With HSE06 on r²SCAN geometries, we obtain for an O atom (bonded to 1 In, 1 Ga and 1 Zn; to 1 In, 2 Ga and 1 Zn without the defect; 3.26 Å from the defect) at an O vacancy holding one H (charge -1; as H on metal; the missing O was bonded to 1 In, 1 Ga and 1 Zn; nearest metals Zn at 1.7 Å, Ga at 1.9 Å, In at 2.6 Å, Ga at 3.0 Å and Ga at 3.4 Å) in a-InGaZnO (In:Ga:Zn = 1:2:1) (remark: such values missed their lab check; a learned potential made the glass; it may ionize in a larger cell; metals trap two of the electrons, and in HSE06 such forms are almost never as stable as charge +1) a quadrupole coupling C_Q of ¹⁷O of 5.15 MHz.
Calculations on an O atom (bonded to 3 Ga; 2.78 Å from the defect) at an O vacancy (charge +2; the missing O was bonded to 3 Ga; nearest metals Ga at 1.6 Å, Ga at 2.5 Å, Ga at 2.7 Å, Ga at 3.2 Å and Ga at 3.3 Å) in amorphous-phase Ga2O3 with HSE06 on r²SCAN geometries (remark: such values missed their lab check; a learned potential made the glass) yield a quadrupole coupling C_Q of ¹⁷O of 5.84 MHz.
With LAK on r²SCAN geometries, we obtain for an O atom (bonded to 3 In and 1 Ga; 3.77 Å from the defect) at interstitial H (charge -1; as H on metal; nearest metals Ga at 1.7 Å, In at 1.9 Å, Ga at 2.9 Å, Ga at 3.0 Å and In at 3.5 Å) in amorphous oxide of In and Ga in the atomic ratio 1:1 (remark: such values missed their lab check; a learned potential made the glass; usually not the lowest form at this charge) a quadrupole coupling C_Q of ¹⁷O of 2.38 MHz.
Calculations on an O atom (neighbours Ga at 1.82 Å (which has 4 O), Ga at 1.88 Å (4 O), In at 2.22 Å (6 O); 1.54 Å from the defect) at an O vacancy with one H 4.4 Å away (charge +1; as H on metal; the missing O was bonded to 2 Ga and 1 Zn; the metals nearest to the vacant site are Ga at 1.8 Å, Ga at 2.0 Å, Zn at 2.7 Å, Zn at 2.9 Å and Zn at 3.2 Å) in amorphous InGaZnO4 (cooled at 3 K/ps) with HSE06 on r²SCAN geometries (remark: such values missed their lab check; a learned potential made the glass) yield a quadrupole coupling C_Q of ¹⁷O of 3.67 MHz and a field-gradient asymmetry η of 0.44.
With LAK on r²SCAN geometries, we obtain for an O atom (bonded to 1 Ga and 2 Zn at 1.84 to 1.88 Å) in amorphous oxide of Ga and Zn in the atomic ratio 1:1 (defect-free, quenched sample 3) (remark: such values missed their lab check; a learned potential made the glass) a quadrupole coupling C_Q of ¹⁷O of 4.53 MHz.
Calculations on an O atom (bonded to 2 Ga and 1 Zn; to 1 Ga and 2 Zn without the defect; 1.83 Å from the defect) at an O vacancy holding one H (charge -1; as H on metal; the missing O was bonded to 2 Ga and 1 Zn; nearest metals Zn at 1.8 Å, Ga at 1.8 Å, Ga at 2.4 Å, Ga at 3.0 Å and Ga at 3.2 Å) in amorphous oxide of Ga and Zn in the atomic ratio 2:1 with LAK on r²SCAN geometries (remark: such values missed their lab check; a learned potential made the glass; it may ionize in a larger cell; metals trap two of the electrons) yield a quadrupole coupling C_Q of ¹⁷O of 3.06 MHz.
With r2SCAN, we obtain for an O atom (bonded to 3 In and 1 Ga; to 2 In and 2 Ga without the defect; 3.44 Å from the defect) at interstitial H (charge -1; as H on metal; nearest metals In at 1.8 Å, In at 2.0 Å, Ga at 2.7 Å, In at 3.5 Å and In at 3.6 Å) in amorphous oxide of In and Ga in the atomic ratio 2:1 (remark: such values missed their lab check; a learned potential made the glass; usually not the lowest form at this charge; includes a lasting rearrangement of the glass) a quadrupole coupling C_Q of ¹⁷O of -2.37 MHz and a field-gradient asymmetry η of 0.51.
With HSE06 on r²SCAN geometries, we obtain for an O atom (bonded to 1 In, 1 Ga and 1 Zn; 2.78 Å from the defect) at an O vacancy holding one H (charge +1; as H on metal; the missing O was bonded to 1 In and 2 Ga; nearest metals Ga at 1.8 Å, In at 1.9 Å, Ga at 2.8 Å, Ga at 3.3 Å and Ga at 3.4 Å) in a-InGaZnO (In:Ga:Zn = 2:3:1) (remark: such values missed their lab check; a learned potential made the glass) a quadrupole coupling C_Q of ¹⁷O of 5.63 MHz.
With r2SCAN, we obtain for an O atom (neighbours In at 2.10 Å (which has 6 O), In at 2.11 Å (5 O), In at 2.14 Å (6 O); 2.56 Å from the defect) at an O vacancy holding two H (charge 0; as two H on metals; the missing O was bonded to 3 In; nearest metals In at 2.0 Å, In at 2.3 Å, In at 2.5 Å, Zn at 2.9 Å and In at 3.4 Å) in amorphous oxide of In and Zn in the atomic ratio 5:1 (remark: such values missed their lab check; a learned potential made the glass) a quadrupole coupling C_Q of ¹⁷O of 4.31 MHz and a field-gradient asymmetry η of 0.57.
With LAK on r²SCAN geometries, we obtain for an O atom (bonded to 1 In and 2 Zn at 1.90 to 2.13 Å) in amorphous oxide of In and Zn in the atomic ratio 1:1 (defect-free, quenched sample 6) (remark: such values missed their lab check; a learned potential made the glass) a quadrupole coupling C_Q of ¹⁷O of 1.81 MHz.
Calculations on an O atom (bonded to 1 In and 2 Ga; 2.73 Å from the defect) at an O vacancy (charge +2; the missing O was bonded to 2 In, 1 Ga and 1 Zn; nearest metals In at 2.5 Å, Zn at 2.5 Å, In at 2.6 Å, Ga at 3.1 Å and Ga at 3.1 Å) in a-InGaZnO (In:Ga:Zn = 3:2:1) with HSE06 on r²SCAN geometries (remark: such values missed their lab check; a learned potential made the glass) yield a quadrupole coupling C_Q of ¹⁷O of 4.42 MHz.
With LAK on r²SCAN geometries, we obtain for an O atom (bonded to 3 Ga at 1.81 to 1.94 Å) (the higher in coupling of 2 such) in amorphous In-Ga oxide (In:Ga = 1:5) (defect-free, quenched sample 3) (remark: such values missed their lab check; a learned potential made the glass) a quadrupole coupling C_Q of ¹⁷O of 5.96 MHz.